Simulation summary

| Crystal | Space group | Case | Method | Remark | Result |
|---|---|---|---|---|---|
| FeYF<sub>6</sub> | Fm-3m | - | DFT (r2SCAN) | - | volume 17.3 Å³/atom |
| Y3AuAl3Si2 | P-62m | (10-10) surface, 6.0 Å film | DFT (r2SCAN) | - | mean distance to the nearest neighbour 2.747 Å; distance between the film's outermost nuclei 4.973 Å; shortest distance between two atoms 2.614 Å |
| Mn2CoSn | F-43m | (110) surface, 4.2 Å film | hybrid DFT (HSE06) | doubtful: it includes the strain energy of another functional's geometry | surface energy 0.54 J/m2 |
| Y<sub>2</sub>GeO<sub>5</sub> | C2/c | Co<sub>Ge</sub>, 1 of 4 replaced | DFT-PBEsol | - | net spin moment of the cell 5 μB; largest spin moment on one atom 2.905 μB |
| NiPt<sub>2</sub>Fe | P4/mmm | - | hybrid DFT (HSE06) | - | density of states within about 0.4 eV of the Fermi level 0.302 states/eV per atom; spin polarisation near the Fermi level -42.75 %; largest spin moment on one atom 3.750 μB |
| Bi<sub>2</sub>EuCa<sub>3</sub>Sb<sub>4</sub> | Cm | - | DFT (r2SCAN) | - | density of states within about 0.4 eV of the Fermi level 0.828 states/eV per atom; spin polarisation near the Fermi level 54.93 %; largest spin moment on one atom 6.470 μB |
| Mg2CdTe3 | Cc | (010) surface, 6.8 Å film | PET-OMat-S (machine-learned potential) | - | surface energy 0.27 J/m2 |
| FeCrVSi | F-43m | neutral vanadium antisite on the iron site, 32-atom cell, chemical potentials of the pure elements | MS-B86bl | doubtful: it includes the strain energy of another functional's geometry | defect formation energy 0.72 eV |
| CaOBr | C2/m | ultrathin sheet, 1-layer | rVV10 | - | electron affinity 5.03 eV |
| PtS<sub>2</sub> | - | neutral V<sub>S</sub> in a sheet, supercell of 36 atoms | hybrid DFT (HSE06) | doubtful | ionization energy 6.28 eV |
| Tl<sub>2</sub>KBr<sub>3</sub> | Immm | - | DFT-PBEsol | - | volume 35.2 Å³/atom |
| SnGe<sub>11</sub> | P31m | neutral V<sub>Ge</sub> (site 3 of 5), germanium-rich, 36 atoms/cell | MACE-MPA-0 (machine-learned potential) | - | defect formation energy 1.76 eV |